Simulation summary

r2SCAN+rVV10 gives Fe₄SnSe₉ (No. 2) an incompressibility of 85 GPa.
r2SCAN+rVV10 predicts that In₄Nb₃O₆ (No. 11) has an incompressibility of 89 GPa.